Q: What does DFT-PBEsol give for Ba4Cd2Sb3P (Cm) (on the lattice of Ba4Zn2Sb3P) (remark: without LO-TO splitting)?
A: The highest Γ-point phonon frequency is 251 cm⁻¹.

Task: estimate the DFT-PBEsol result for VCo3Al2 (#123) (uniaxial strain ε = -1.2% along [001]) (remark: without LO-TO splitting).
Answer: highest Γ-point phonon frequency 379 cm⁻¹